At the r²SCAN+rVV10 level, a surface In atom (bonded to 5 O, and to N of the adsorbate; 1.1 Å below the adsorbate-free surface's top heavy atom) beside the adsorbed product of the step O-Sn(NMe2)3* + H2O → O-Sn(NMe2)2(OH)* + HNMe2 (earlier: Sn(NMe2)4 binds at O-H and loses NMe2 as HNMe2) on bixbyite (Ia-3) In2O3 with a hydroxylated (111) face carrying bridging OH at an areal density of 3.4 nm⁻² (coverage 0.56 per nm²) (remark: the product may have lower forms) shows a smallest bond length d(In–O) of 2.14 angstrom, a max. In-O bond distance of 2.39 angstrom and an indium–nitrogen bond distance to the adsorbate of 2.33 angstrom.